| Crystal | Space group | Case | Method | Result |
|---|---|---|---|---|
| Al4 Ni2 Pt1 Ru1 | P4mm | - | vdW-DF-cx | density of electronic states g(E) within roughly 0.4 eV on either side of the Fermi level 0.396 states/eV per atom |
| Fe3 Ni2 Pd2 Pt2 | Cm | - | r2SCAN | density of electronic states g(E) within roughly 0.4 eV on either side of the Fermi level 0.674 states/eV per atom; near-E$_{F}$ spin polarization -61.48 %; largest local magnetic moment (spin contribution) 3.350 μ_B; Fe$_{3}$Pt$_{4}$Ni$_{2}$–Fe$_{3}$Pd$_{4}$Ni$_{2}$ mixing energy (C2/m endmembers as reference) -8.319 meV atom⁻¹ |
| Al4Hf2ZrC6 | R-3m | Zn substituting for Al (site 1 of 2), 1 in 16 | PBEsol | density of electronic states g(E) within roughly 0.4 eV on either side of the Fermi level 0.171 states/eV per atom |
| Mg2Pd4In3 | P-3m1 | Au substituting for Pd (14-fold site), 1 in 16 | SCAN+rVV10 | density of electronic states g(E) within roughly 0.4 eV on either side of the Fermi level 0.325 states/eV per atom |